DFT results

cubic W (tungsten) (Im-3m), O atoms dispersed at random in the lattice interstices, N_defects/N_sites = 6.0/100
functional: LDA on PBEsol geometries
DOS at E_F: 0.49 states/(eV atom)

TiF4* + SiI3* -> TiF3* + SiFI3* on Si-terminated C54-TiSi2 (111)
functional: harmonic transition-state theory on RPBE//rev-vdW-DF2
remark: DFT didn't follow the whole path; further bonds break past the saddle
log10 k_fwd (s⁻¹ per site, unit coverages) at 200 °C: -4.9
log10 k_fwd (s⁻¹ per site, unit coverages) at 300 °C: -2.0
log10 k_fwd (s⁻¹ per site, unit coverages) at 400 °C: 0.0
300 °C reverse rate constant per site at unit coverages, log10(k/s⁻¹): 5.4

F_O defect in a-In-Ga-Zn-O with a cation ratio of In:Ga:Zn = 3:1:1, at an O site with original bond lengths of 1.85 and 1.95 Å (Ga–O) and 2.16 Å (In–O)
functional: HSE06 (relaxed in HSE06)
remark: a learned potential made the glass; not checked against measurements; one site in one model
O vacancy filling energy relative to ½F2 (q = 0 empty, q = +1 filled, E_F at the CBM, negative if exothermic): -5.58 eV
O vacancy filling energy relative to ½F2 (q = +2 empty, q = +1 filled, E_F at the CBM, negative if exothermic): -3.25 eV

a-InGaZnO4 at a low density of 5.53 g/cm³, O atom (bonded to 2 Ga and 1 Zn; 3.86 Å from the defect) at interstitial H (charge -1; as a hydroxyl; nearest metals Zn at 2.6 Å, In at 2.8 Å, Ga at 2.9 Å, Ga at 2.9 Å and In at 3.1 Å)
functional: LAK on r²SCAN geometries
remark: such values missed their lab check; a learned potential made the glass; it may ionize in a larger cell; metals trap two of the electrons, and in HSE06 such forms are almost never as stable as charge +1; the sign means little, as η is near 1
¹⁷O quadrupolar coupling constant C_Q: -5.23 MHz